At the r²SCAN level, Cd2SrBr6 (P-62m) (remark: without LO-TO splitting) shows an ω_max(Γ) of 160 cm-1.